alpha-aluminium trifluoride, interstitial Cr atom by r2SCAN with HSE06 band edges (remark: a lower state may be missing; less sure for a partly filled d or f shell; a charge may not be stable; the host's gap may be too narrow; the guest may have taken a host atom's site) -> double acceptor level (−1/−2) above E$_{v}$ 10.51 eV, double acceptor level (−1/−2) below E$_{c}$ 0.00 eV
Al$_{7}$BN$_{8}$ in No. 8, Zn on the Al site, ordered compound, not a random alloy, Wyckoff site 4b, 4 × N at d$_{avg}$ = 1.90 Å by DD-RSH-CAM (remark: this method missed its lab check) -> triple donor level (+3/+2) above E$_{v}$ 0.52 eV, triple donor level (+3/+2) below E$_{c}$ 5.39 eV, transition level (+2/−1) above E$_{v}$ 1.81 eV, transition level (+2/−1) below E$_{c}$ 4.11 eV
an extra Na atom in amorphous Si4O5N2, mean over cells' lowest sites by HSE06 on r2SCAN geometries (remark: not checked against measurements; a learned potential made the glass; charge or spin leaves the guest in some cells) -> donor level (+1/0) above E$_{v}$ 3.53 eV
interstitial Hf inside the layer in free-standing monolayer 1T-HfS2 by rev-vdW-DF2 (remark: such values missed their lab check) -> double donor level (+2/+1) above E$_{v}$ 0.70 eV, double donor level (+2/+1) below E$_{c}$ 0.52 eV, defect level ε(+2/+1) with respect to the vacuum level -5.82 eV
GaAl7N8 in Cm, interstitial Ta, an ordered alloy by HSE06 (remark: a lower state may be missing; not converged with the cell's size; spin-orbit coupling matters here, and is left out; less sure for a partly filled d or f shell; a charge may not be stable; the host's gap may be too narrow; this method missed its lab check) -> donor level (+1/0) above E$_{v}$ 3.66 eV, donor level (+1/0) below E$_{c}$ 1.57 eV, acceptor level (0/−1) above E$_{v}$ 3.88 eV, acceptor level (0/−1) below E$_{c}$ 1.35 eV
aluminium nitride, interstitial Ti atom by HSE06 (remark: a lower state may be missing; less sure for a partly filled d or f shell; the host's gap may be too narrow; this method missed its lab check) -> transition level (+4/+3) above E$_{v}$ 0.78 eV, transition level (+4/+3) below E$_{c}$ 4.82 eV, triple donor level (+3/+2) above E$_{v}$ 2.23 eV, triple donor level (+3/+2) below E$_{c}$ 3.37 eV, double donor level (+2/+1) above E$_{v}$ 3.71 eV, double donor level (+2/+1) below E$_{c}$ 1.89 eV
cubic diamond (carbon), complex formed by an interstitial H atom and a single vacancy, minimum-energy configuration at every charge state by HSE06 -> donor level (+1/0) above E$_{v}$ 0.56 eV, pressure coefficient of ε(+1/0) − E$_{V}$ 1 meV/GPa, pressure coefficient of the energy separation from the (+1/0) level up to the CBM 4 meV/GPa
YAl$_{3}$N$_{4}$ in No. 8, Zn on the Y site, alloy with an ordered atomic arrangement by HSE06 (remark: a charge may not be stable; the host's gap may be too narrow; not checked against measurements) -> donor level (+1/0) above E$_{v}$ 0.91 eV, donor level (+1/0) below E$_{c}$ 2.83 eV, acceptor level (0/−1) above E$_{v}$ 1.15 eV, acceptor level (0/−1) below E$_{c}$ 2.59 eV
alpha-Al2O3 in R-3c, interstitial O next to interstitial O, in its lowest form at each charge by DD-r2SCAN (remark: not checked against measurements) -> donor level (+1/0) above E$_{v}$ 2.40 eV, pressure coefficient of ε(+1/0) − E$_{V}$ 29 meV/GPa, pressure coefficient of the energy separation from the (+1/0) level up to the CBM 21 meV/GPa
germanium, Sr at a substitutional site by r2SCAN with HSE06 band edges (remark: an unsure finite-size correction; not converged with the cell's size; spin-orbit coupling matters here, and is left out; a charge may not be stable; this method missed its lab check) -> acceptor level (0/−1) above E$_{v}$ 0.23 eV, acceptor level (0/−1) below E$_{c}$ 0.53 eV, double acceptor level (−1/−2) above E$_{v}$ 0.41 eV, double acceptor level (−1/−2) below E$_{c}$ 0.35 eV
indium gallium zinc oxide in No. 10, N on the O site, ordered cations, at the O site with nearest neighbours 3 In + 1 Zn (d$_{avg}$ = 2.12 Å), spin moment 0 μB in the +5 charge state and 1 μB in the +4 charge state by r2SCAN (remark: it has rearranged away from the named sites; an unsure charge correction; one charge would lose its carrier to a band; this method missed its lab check) -> transition level (+5/+4) above E$_{v}$ -0.73 eV, transition level (+5/+4) below E$_{c}$ 2.52 eV
interstitial vanadium inside the layer in free-standing monolayer 2H-MoTe2 by HSE06 (remark: the defect holds the carrier little better than the perfect sheet does; such values missed their lab check) -> acceptor level (0/−1) above E$_{v}$ 1.44 eV, acceptor level (0/−1) below E$_{c}$ 0.13 eV, defect level ε(0/-1) with respect to the vacuum level -3.78 eV, double acceptor level (−1/−2) above E$_{v}$ 1.87 eV, double acceptor level (−1/−2) below E$_{c}$ -0.30 eV, defect level ε(-1/-2) with respect to the vacuum level -3.35 eV
HfZrO4 in Cmmm, interstitial Ta by DD-RSH-CAM (remark: a lower state may be missing; spin-orbit coupling matters here, and is left out; less sure for a partly filled d or f shell; a charge may not be stable; the carriers may be the host's own; this method missed its lab check) -> double acceptor level (−1/−2) above E$_{v}$ 5.78 eV, double acceptor level (−1/−2) below E$_{c}$ 0.67 eV, triple acceptor level (−2/−3) above E$_{v}$ 5.96 eV, triple acceptor level (−2/−3) below E$_{c}$ 0.49 eV
B-Ta2O5 in C2/c, interstitial Cu by HSE06 + a hydrogenic model with r2SCAN's band mass (remark: a lower state may be missing; less sure for a partly filled d or f shell; the host's gap is unsure; this method missed its lab check) -> donor level (+1/0) above E$_{v}$ 4.73 eV, donor level (+1/0) below E$_{c}$ 0.03 eV
yttrium aluminum garnet (Y$_{3}$Al$_{5}$O$_{12}$), interstitial Ti atom by r2SCAN with HSE06 band edges (remark: a lower state may be missing; less sure for a partly filled d or f shell; an unsure finite-size correction; the host's gap may be too narrow) -> transition level (+4/+3) above E$_{v}$ 2.92 eV, transition level (+4/+3) below E$_{c}$ 3.34 eV, triple donor level (+3/+2) above E$_{v}$ 4.14 eV, triple donor level (+3/+2) below E$_{c}$ 2.12 eV
Bi_ad on free-standing ML h-BN by dielectric-dependent range-separated hybrid r2SCAN (remark: such values missed their lab check) -> donor level (+1/0) above E$_{v}$ 1.70 eV, defect level ε(+1/0) with respect to the vacuum level -6.15 eV, acceptor level (0/−1) above E$_{v}$ 6.34 eV, defect level ε(0/-1) with respect to the vacuum level -1.51 eV
β-gallium sesquioxide, interstitial Ti atom by HSE06 + a hydrogenic model with r2SCAN's band mass (remark: a lower state may be missing; less sure for a partly filled d or f shell; the host's gap may be too narrow; this method missed its lab check) -> double donor level (+2/+1) above E$_{v}$ 4.10 eV, double donor level (+2/+1) below E$_{c}$ 0.12 eV, donor level (+1/0) above E$_{v}$ 4.19 eV, donor level (+1/0) below E$_{c}$ 0.03 eV
m-hafnium(IV) oxide, complex formed by a vacant O site and F on the O site, minimum-energy configuration at every charge state by HSE06 (remark: the pair may not be bound; its two charges lie on unlike sites or axes; not checked against measurements) -> double donor level (+2/+1) above E$_{v}$ 3.77 eV, pressure coefficient of ε(+2/+1) − E$_{V}$ -1 meV/GPa, pressure coefficient of the energy separation from the (+2/+1) level up to the CBM 1 meV/GPa
zinc-blende ZnSe in F-43m, Ti on Zn's site by DD-RSH-CAM (remark: less sure for a partly filled d or f shell; this method missed its lab check) -> donor level (+1/0) above E$_{v}$ 1.57 eV, donor level (+1/0) below E$_{c}$ 1.51 eV [experiment: ZnSe (F-43m): defect level above the valence band = 1.75 eV (for Ti, donor (0/+), substitutional on cation site)]
4H-carborundum in No. 186, interstitial Ni atom, spin-polarized, total moment 1 μB at charge state +1 and 0 μB at charge state 0 by HISS (remark: this method missed its lab check) -> donor level (+1/0) above E$_{v}$ 1.07 eV, donor level (+1/0) below E$_{c}$ 2.61 eV
ferroelectric lithium metatantalate in No. 161, interstitial Ar atom by HSE06 (remark: the carriers may be the host's own; a lower state may be missing; the guest may have taken a host atom's site; a charge may not be stable; the host's gap is unsure; this method missed its lab check) -> transition level (+4/+3) above E$_{v}$ 1.26 eV, transition level (+4/+3) below E$_{c}$ 4.22 eV, triple donor level (+3/+2) above E$_{v}$ 1.48 eV, triple donor level (+3/+2) below E$_{c}$ 4.01 eV
MgO in Fm-3m, Ce on Mg's site by HSE06 (remark: less sure for a partly filled d or f shell; the host's gap may be too narrow; not checked against measurements) -> double donor level (+2/+1) above E$_{v}$ 2.98 eV, double donor level (+2/+1) below E$_{c}$ 3.56 eV
indium monophosphide, complex formed by an interstitial H atom and an interstitial H atom, minimum-energy configuration at every charge state by DD-r2SCAN (remark: the pair may not be bound) -> transition level (+2/0) above E$_{v}$ 0.15 eV, pressure coefficient of ε(+2/0) − E$_{V}$ -71 meV/GPa, pressure coefficient of the energy separation from the (+2/0) level up to the CBM 159 meV/GPa
rutile germanium(IV) oxide in No. 136, complex formed by a vacant O site and F on the O site, minimum-energy configuration at every charge state by r2SCAN (remark: one charge would lose its carrier to a band; not checked against measurements) -> donor level (+1/0) above E$_{v}$ 2.75 eV, pressure coefficient of ε(+1/0) − E$_{V}$ 34 meV/GPa, pressure coefficient of the energy separation from the (+1/0) level up to the CBM 17 meV/GPa
vanadium on Mo's site in free-standing monolayer MoS2 (2H) under 2% biaxial compression by r2SCAN+rVV10 (remark: such values missed their lab check) -> donor level (+1/0) above E$_{v}$ -0.27 eV, donor level (+1/0) below E$_{c}$ 2.30 eV, defect level ε(+1/0) with respect to the vacuum level -6.37 eV, acceptor level (0/−1) above E$_{v}$ 0.55 eV, acceptor level (0/−1) below E$_{c}$ 1.47 eV, defect level ε(0/-1) with respect to the vacuum level -5.55 eV
sinoite (disilicon dinitride oxide), P on the O site by DD-RSH-CAM (remark: a charge may not be stable; the carriers may be the host's own; the host's gap may be too wide; this method missed its lab check) -> triple donor level (+3/+2) above E$_{v}$ 1.49 eV, triple donor level (+3/+2) below E$_{c}$ 6.62 eV
substitutional N at the O site in a-InGaZnO with In:Ga:Zn = 1:3:2, O site with Ga–O bonds of 1.84 and 2.01 Å and Zn–O bonds of 1.98 and 2.16 Å before substitution by HSE06 (remark: a learned potential made the glass; not checked against measurements, and a related check on crystals missed; one site in one model) -> transition level (+1/−1) above E$_{v}$ 1.80 eV
Sn_S defect in a free-standing 1T-SnS$_{2}$ monolayer by HSE06 (remark: such values missed their lab check) -> acceptor level (0/−1) above E$_{v}$ 2.55 eV, acceptor level (0/−1) below E$_{c}$ -0.03 eV, defect level ε(0/-1) with respect to the vacuum level -4.89 eV, double acceptor level (−1/−2) above E$_{v}$ 2.90 eV, double acceptor level (−1/−2) below E$_{c}$ -0.37 eV, defect level ε(-1/-2) with respect to the vacuum level -4.54 eV
α-quartz SiO2 in P3221, Zr on Si's site, net spin 0 μB at charge 0 and 1 μB at charge -1 by HSE06 (remark: the same atoms are lower as another defect) -> acceptor level (0/−1) above E$_{v}$ 7.51 eV, acceptor level (0/−1) below E$_{c}$ 0.32 eV
zinc-blende GeSi, Ca on the Ge site by DD-RSH-CAM (remark: not converged with the cell's size; a charge may not be stable) -> acceptor level (0/−1) above E$_{v}$ 0.35 eV, acceptor level (0/−1) below E$_{c}$ 0.66 eV, double acceptor level (−1/−2) above E$_{v}$ 0.55 eV, double acceptor level (−1/−2) below E$_{c}$ 0.46 eV
S replacing one Mo atom in an isolated Janus MoSSe monolayer of 2H type by HSE06 (remark: such values missed their lab check) -> donor level (+1/0) above E$_{v}$ 0.28 eV, donor level (+1/0) below E$_{c}$ 1.82 eV, defect level ε(+1/0) with respect to the vacuum level -5.78 eV, acceptor level (0/−1) above E$_{v}$ 1.40 eV, acceptor level (0/−1) below E$_{c}$ 0.71 eV, defect level ε(0/-1) with respect to the vacuum level -4.67 eV
zirconium(IV) oxide in No. 29, Sr on the Zr site by DD-RSH-CAM -> transition level (0/−2) above E$_{v}$ 1.81 eV, transition level (0/−2) below E$_{c}$ 4.65 eV